First-principles data

Crystal & Space group & System & Method & Mean distance from S to 3 Ge neighbours (for the defect's S, 64-site cell, one k-point) [Å] \\
\hline
diamond-cubic Ge & Fd-3m & V$_{Ge}$–S$_{Ge}$ complex, C_3v configuration in the -2 charge state, lattice constants fixed at measured values & DFT (PBEsol) & 2.428 \\